TASK gives O vacancy with added S near the amorphous SiO<sub>2</sub>/amorphous InGaZnO<sub>4</sub> interface (at a depth of 0.3 Å in amorphous SiO<sub>2</sub> from interface 1) (remark: one site in one model; a metastable level in HSE06; the same calculation in HSE06 missed its lab check) an E(+1/0) − E<sub>V</sub>, with E<sub>V</sub> of amorphous InGaZnO<sub>4</sub> of 0.00 eV.